Simulation summary

We ran DFT (PBEsol) on CoIr5Cu2Al6 in Pm and found that its magnetic moment is 0.04 μB per atom. When Fe substituting for Zn in ZnWO4 in P2/c (1 in 4) is calculated with r2SCAN meta-GGA, the calculated gap between filled and empty levels is 0.543 eV.